Calculated properties

We ran DFT-HSE06 on the ZrNiGe (100) surface in Pnma, No. 62 (d_slab = 9.8 Å) and found that its work function is 4.44 eV. We ran DFT-HSE06 on Au on the Cu site in YNi3Cu2 in P6/mmm, No. 191 (1 of 12 replaced) and found that its substitution energy is -0.19 eV. We ran DFT-PBEsol on the Ba2CaNbO6 (010) surface in C2/m, No. 12 (d_slab = 5.9 Å) and found that its calculated band gap is 0.00 eV. We ran r²SCAN+D4 on TeAsI in C2/m, No. 12 and found that its calculated widest gap near the Fermi level is 0.653 eV and its calculated gap between filled and empty levels is 0.653 eV. We ran DFT-PBEsol on Pu2SeS in P4/mmm, No. 123 and found that its bulk modulus is 82 GPa. When the (110) surface of LaYAgAl in F-43m (10.4 Å film) is calculated with DFT-HSE06, the calculated band gap is 0.00 eV. When Al on the Ni site in FeCoNi in Imm2, No. 44 (1 of 9 replaced) is calculated with PET-OMat-S (machine-learned potential), the substitution energy is -1.01 eV. We ran DFT-r2SCAN on Ni6AuAg3In2 in P3m1 and found that its bulk modulus is 125 GPa.